Q: What does r2SCAN meta-GGA give for cleavage on the (100) plane of PbSe (Fm-3m, #225) (cleaved between atomic layers 3.09 Å apart, each surface terminated by both Pb and Se) (remark: not checked against measurements)?
A: The relaxed work of separation W_sep in the 1×1 surface cell (both surfaces combined) is 0.493 J/m2, the unrelaxed cleavage energy (total for both faces) is 0.603 J/m2, the maximum traction under rigid separation is 4.43 GPa, the opening δ at σ_max is 0.45 Å and the ideal work of separation per severed bond (no relaxation) is 0.36 eV.

Task: estimate the r2SCAN meta-GGA result for cleavage on the (10-10) plane of NTa (P-6m2, #187) (WC-type, cleaved between atomic layers 1.70 Å apart to give N- and Ta-terminated surfaces) (remark: not checked against measurements; the clean faces are a reconstruction, which may need heat to form).
Answer: relaxed work of separation W_sep in the 1×1 surface cell (both surfaces combined) 4.19 J/m2

Task: estimate the r2SCAN+rVV10 on r2SCAN geometries result for cleavage on the (01-12) plane of Mg (P63/mmc, #194) (stepped cut, 3.17 × 15.06 Å cell) (remark: not checked against measurements).
Answer: relaxed work of separation W_sep for the lowest-energy structure found with r2SCAN (both surfaces combined) 1.748 J/m2

Q: What does PBEsol on rescaled r2SCAN geometries give for cleavage on the (0001) plane of CSi (P63mc, #186) (wurtzite phase, 1.90 Å gap between atomic planes at the cut, one surface ending in Si, the other in C) (remark: not checked against measurements; may depend on the slab's thickness)?
A: The relaxed work of separation W_sep in the 1×1 surface cell (both surfaces combined) is 7.49 J/m2 and the unrelaxed cleavage energy (total for both faces) is 7.98 J/m2.

Q: What does r2SCAN+rVV10 on rescaled PBEsol geometries give for cleavage through a sheet of Ta on Co sites in the (0001) plane of Co (P63/mmc) (4.78 Ta per nm² or 1 per 4 primitive cells of the plane, neutral cell, cut between atomic planes 1.98 Å apart) (remark: not checked against measurements)?
A: The energy per unit cross-sectional area to cleave into two relaxed surfaces is 5.10 J/m2.

Q: What does RPBE on rescaled r2SCAN geometries give for cleavage on the (010) plane of Si2Zr (Cmcm, #63) (C49 structure (c < a < b setting), stepped fracture surface, cell 3.67 Å by 7.37 Å) (remark: not checked against measurements)?
A: The relaxed work of separation W_sep for the lowest-energy structure found with r2SCAN (both surfaces combined) is 2.73 J/m2.

Q: What does r2SCAN+rVV10 on r2SCAN geometries give for cleavage on the (111) plane of CdSe (F-43m) (cut between atomic planes 2.65 Å apart, with Cd outermost on one side and Se on the other) (remark: not checked against measurements; may depend on the slab's thickness)?
A: The relaxed work of separation W_sep in the 1×1 surface cell (both surfaces combined) is 2.13 J/m2 and the unrelaxed cleavage energy (total for both faces) is 2.22 J/m2.

Task: estimate the r2SCAN+rVV10 on r2SCAN geometries result for cleavage on the (111) plane of CdS (F-43m, #216) (stepped cleavage, 8.31 × 8.31 Å surface cell, γ = 60°) (remark: not checked against measurements; may depend on the slab's thickness).
Answer: relaxed work of separation W_sep for the lowest-energy structure found with r2SCAN (both surfaces combined) 1.424 J/m2

Q: What does PBEsol on rescaled r2SCAN geometries give for cleavage on the (0001) plane of CMo (P-6m2, #187) (WC-type, cleaved between atomic layers 1.41 Å apart to give Mo- and C-terminated surfaces) (remark: not checked against measurements)?
A: The relaxed work of separation W_sep in the 1×1 surface cell (both surfaces combined) is 9.83 J/m2, the unrelaxed cleavage energy (total for both faces) is 11.86 J/m2 and the rigid-block cohesive strength estimated at the separation of maximum traction in r2SCAN is 89.8 GPa.

Q: What does PBEsol on rescaled r2SCAN geometries give for cleavage on the (001) plane of CMo2 (Pbcn, #60) (ζ-Fe2N structure, a < c < b, split atomic plane distributed over both halves, C outermost on each face) (remark: not checked against measurements)?
A: The relaxed work of separation W_sep in the 1×1 surface cell (both surfaces combined) is 7.15 J/m2.

Task: estimate the r2SCAN+rVV10 on r2SCAN geometries result for cleavage on the (11-20) plane of Zn (P63/mmc, #194) (fracture between adjacent planes of atoms initially 1.30 Å apart) (remark: not checked against measurements; may depend on the slab's thickness).
Answer: relaxed work of separation W_sep in the 1×1 surface cell (both surfaces combined) 2.49 J/m2

Q: What does r2SCAN meta-GGA give for cleavage through a sheet of W on Mo sites in the (100) plane of Mo (Im-3m, #229) (W coverage 2.52 atoms nm⁻² or 1 per 4 primitive 1×1 cells, no net cell charge, cleavage through a 1.58 Å interlayer gap) (remark: not checked against measurements; r2SCAN probably overstates the clean faces' magnetism)?
A: The energy per unit cross-sectional area to cleave into two relaxed surfaces is 6.99 J/m2.